Computed values

zinc-blende indium phosphide [F-43m, No. 216], H in an interstitial position neighboring O substituting for P, charge +1, spin 1/2, about C3v symmetry, nucleus: H with 1 O at 0.99 Å, part of the defect and with the most spin
functional: PBEsol on HSE06 geometries
remark: this charge is never the stable one
isotropic ¹H HFCC a_iso: -4.24 MHz
¹H dipolar hyperfine coupling T (A∥ = a_iso + 2T): 14.4 MHz
∫(ρ↑ − ρ↓) dV over the atom's Voronoi cell: 0.218 electrons

rutile tin dioxide [P42/mnm, No. 136], H in an interstitial position neighboring Zn substituting for Sn, charge 0, spin 1/2, about C1 symmetry, nucleus: H with 1 O at 0.98 Å, part of the defect, 2.97 Å from the atom with the most spin
functional: DD-PBE0 on HSE06 geometries
isotropic ¹H HFCC a_iso: 0.03 MHz
¹H dipolar hyperfine coupling T (A∥ = a_iso + 2T): 2.58 MHz
∫(ρ↑ − ρ↓) dV over the atom's Voronoi cell: -0.001 electrons

m-hafnia, H in an interstitial position neighboring Zr substituting for Hf, charge 0, spin 1/2, about C1 symmetry, nucleus: H with 1 O at 0.98 Å and 1 Zr at 2.34 Å, part of the defect, 2.34 Å from the atom with the most spin
functional: r2SCAN on HSE06 geometries
remark: this charge is never the stable one
isotropic ¹H HFCC a_iso: 8.45 MHz
¹H dipolar hyperfine coupling T (A∥ = a_iso + 2T): 3.01 MHz
∫(ρ↑ − ρ↓) dV over the atom's Voronoi cell: 0.014 electrons

C-type yttria, H in an interstitial position neighboring H in an interstitial position, charge -1, spin 1/2, about C3 symmetry, nucleus: H with 6 O at 2.40 to 2.54 Å and 4 Y at 2.45 to 2.49 Å, part of the defect and with the most spin
functional: DD-PBE0 on HSE06 geometries
remark: this charge is never the stable one
isotropic ¹H HFCC a_iso: 1152 MHz
¹H dipolar hyperfine coupling T (A∥ = a_iso + 2T): 0.92 MHz
∫(ρ↑ − ρ↓) dV over the atom's Voronoi cell: 0.633 electrons

3C-silicon carbide [F-43m, No. 216], H in an interstitial position neighboring B substituting for C, 3C polytype, charge +1, spin 1/2, about C2v symmetry, nucleus: H with 1 B at 1.18 Å and 2 Si at 1.72 Å, part of the defect, 1.18 Å from the atom with the most spin
functional: hybrid DFT (HSE06)
remark: probably depends on the cell's size
isotropic ¹H HFCC a_iso: -10.5 MHz
¹H dipolar hyperfine coupling T (A∥ = a_iso + 2T): -4.75 MHz
∫(ρ↑ − ρ↓) dV over the atom's Voronoi cell: 0.011 electrons
atomic s spin population ρ_s (PAW sphere): -0.003 electrons
p-orbital spin population in the atom's PAW sphere: 0.001 electrons

2H-aluminum nitride, H in an interstitial position neighboring B substituting for Al, charge 0, spin 1/2, about Cs symmetry, nucleus: H with 1 N at 1.02 Å, part of the defect, 1.88 Å from the atom with the most spin
functional: r2SCAN on HSE06 geometries
remark: this charge is never the stable one
isotropic ¹H HFCC a_iso: 1.09 MHz
¹H dipolar hyperfine coupling T (A∥ = a_iso + 2T): 8.21 MHz
∫(ρ↑ − ρ↓) dV over the atom's Voronoi cell: 0.028 electrons

hexagonal lanthana [P-3m1, No. 164], H in an interstitial position neighboring Y substituting for La, charge 0, spin 1/2, about Cs symmetry, nucleus: H with 6 O at 2.45 to 2.56 Å and 6 La at 2.72 to 2.77 Å, part of the defect and with the most spin
functional: hybrid DFT (HSE06)
remark: this charge is never the stable one
isotropic ¹H HFCC a_iso: 1150 MHz
¹H dipolar hyperfine coupling T (A∥ = a_iso + 2T): 2.39 MHz
∫(ρ↑ − ρ↓) dV over the atom's Voronoi cell: 0.651 electrons
atomic s spin population ρ_s (PAW sphere): 0.308 electrons

beta-gallium(III) oxide [C2/m, No. 12], H in an interstitial position neighboring Li substituting for Ga, charge 0, spin 1/2, on the Ga site with 4 O at a mean 1.84 Å, about C1 symmetry, nucleus: H with 1 O at 0.97 Å, part of the defect, 3.36 Å from the atom with the most spin
functional: DD-PBE0 on HSE06 geometries
isotropic ¹H HFCC a_iso: -0.28 MHz
¹H dipolar hyperfine coupling T (A∥ = a_iso + 2T): 1.72 MHz
∫(ρ↑ − ρ↓) dV over the atom's Voronoi cell: 0.000 electrons

zinc-blende gallium arsenide [F-43m, No. 216], H in an interstitial position neighboring Mg substituting for Ga, charge -1, spin 1/2, about Cs symmetry, nucleus: H with 1 As at 1.71 Å and 1 Mg at 2.08 Å, part of the defect and with the most spin
functional: PBEsol on HSE06 geometries
remark: this charge is never the stable one; not fully relaxed
isotropic ¹H HFCC a_iso: 285 MHz
¹H dipolar hyperfine coupling T (A∥ = a_iso + 2T): -0.32 MHz
∫(ρ↑ − ρ↓) dV over the atom's Voronoi cell: 0.173 electrons

ordered Hf0.5Zr0.5O2 [Pc, No. 7], H in an interstitial position neighboring W substituting for Hf, polar orthorhombic phase, Hf and Zr in alternate (001) planes, charge -2, spin 1/2, about C1 symmetry, nucleus: H with 1 W at 1.71 Å, 1 Zr at 2.16 Å and 1 Hf at 2.21 Å, part of the defect, 1.71 Å from the atom with the most spin
functional: hybrid DFT (HSE06)
isotropic ¹H HFCC a_iso: -32.5 MHz
¹H dipolar hyperfine coupling T (A∥ = a_iso + 2T): 10.5 MHz
∫(ρ↑ − ρ↓) dV over the atom's Voronoi cell: 0.030 electrons
atomic s spin population ρ_s (PAW sphere): -0.008 electrons
p-orbital spin population in the atom's PAW sphere: 0.001 electrons

h-BN [P63/mmc], C on N's site next to interstitial H, at the measured lattice, charge -1, spin 1/2, about C3v symmetry, nucleus: H with 1 C at 1.29 Å, part of the defect and with the most spin
functional: DD-PBE0 on HSE06 geometries
remark: this charge is never the stable one
isotropic ¹H HFCC a_iso: 230 MHz
¹H dipolar hyperfine coupling T (A∥ = a_iso + 2T): 21.1 MHz
∫(ρ↑ − ρ↓) dV over the atom's Voronoi cell: 0.191 electrons

alpha-aluminum oxide, H in an interstitial position neighboring Ca substituting for Al, charge +1, spin 1/2, about C1 symmetry, nucleus: H with 1 O at 0.99 Å and 1 Ca at 2.15 Å, part of the defect, 6.02 Å from the atom with the most spin
functional: hybrid DFT (HSE06)
isotropic ¹H HFCC a_iso: 0.07 MHz
¹H dipolar hyperfine coupling T (A∥ = a_iso + 2T): 0.71 MHz
∫(ρ↑ − ρ↓) dV over the atom's Voronoi cell: 0.000 electrons